Computed values

DFT-LDA predicts that HfTiN2 (space group P-6m2) (remark: doubtful) has a mean Fermi velocity of 4.053 10⁵ m/s.

GGA-PBEsol gives intermetallic Au3Cu (space group Pm-3m) a mean Fermi velocity of 8.964 10⁵ m/s, a shear modulus (Hill average) of 36.23 GPa, a Young's modulus (Hill average) of 101.5 GPa, an elastic constant C11 of 200.6 GPa, an elastic constant C12 of 155.9 GPa and an elastic constant C44 of 50.15 GPa.